Computed values

Formula; Symmetry; Method; Result
Ru-Pt compound RuPt5; P4/mmm; DFT (r2SCAN); "NN Ru–Pt separation 2.69 Å; nearest-neighbour spacing d(Pt–Pt) 2.75 Å"
scandium nickel silicide ScNiSi3; Cmmm; DFT (r2SCAN); "NN Ni–Si separation 2.18 Å; NN Sc–Si separation 2.89 Å"
Ba2PdAu; P4/mmm; DFT (r2SCAN); "NN Ba–Au separation 3.40 Å; NN Ba–Pd separation 3.40 Å"
Mo-Cu-Al compound MoCuAl2; Cmmm; DFT (r2SCAN); "NN Cu–Al separation 2.68 Å; NN Mo–Al separation 2.68 Å"
calcium copper zinc arsenide Ca2Cu3ZnAs4; P-4m2; DFT (r2SCAN); "NN Cu–As separation 2.37 Å; NN Zn–As separation 2.55 Å; NN Ca–Cu separation 3.20 Å"
KAsBr4; C2/c; r2SCAN+rVV10; "NN As–Br separation 2.43 Å; NN K–Br separation 3.21 Å"
Tl2BaMnCl6; P21/c; r2SCAN+U+rVV10; "NN Mn–Cl separation 2.54 Å; NN Ba–Cl separation 3.02 Å; NN Tl–Cl separation 3.09 Å"
Mg-Fe-Pd-Ga compound MgFePd4Ga2; P4/mmm; DFT (r2SCAN); "NN Fe–Pd separation 2.63 Å; NN Pd–Ga separation 2.63 Å; NN Mg–Pd separation 2.69 Å"
Cr3Am(BO3)4; C2; r2SCAN+U; "NN B–O separation 1.36 Å; NN Cr–O separation 1.94 Å; NN Am–O separation 2.38 Å"
celecoxib form III (C17H14F3N3O2S); -; r2SCAN+rVV10; "NN H–N separation 1.02 Å; NN C–H separation 1.08 Å; NN C–N separation 1.33 Å; NN C–F separation 1.35 Å; nearest-neighbour spacing d(N–N) 1.35 Å; nearest-neighbour spacing d(C–C) 1.38 Å"
strontium holmium iridium oxide Sr2HoIrO6; C2/m; DFT (r2SCAN); "NN Ir–O separation 1.95 Å; NN Ho–O separation 2.19 Å; NN Sr–O separation 2.54 Å"
Y-Mg-Pd-Ga compound Y3Mg3PdGa2; P-62m; DFT (r2SCAN); "NN Mg–Pd separation 2.78 Å; NN Mg–Ga separation 2.85 Å; NN Y–Pd separation 3.04 Å"
V-Ir-Al compound V12IrAl3; Pmmm; DFT (r2SCAN); "nearest-neighbour spacing d(V–V) 2.28 Å; NN V–Ir separation 2.63 Å; NN V–Al separation 2.64 Å"
NiRhIrPd; P4mm; DFT (r2SCAN); "NN Ni–Ir separation 2.55 Å; NN Ni–Pd separation 2.62 Å; NN Rh–Ir separation 2.66 Å"
Hf8NiIr3; C222; DFT (r2SCAN); "NN Hf–Ni separation 2.73 Å; NN Hf–Ir separation 2.75 Å"
terbium aluminum germanide Tb2Al3Ge4; Cmce; DFT (r2SCAN); "NN Al–Ge separation 2.50 Å; NN Tb–Ge separation 3.05 Å"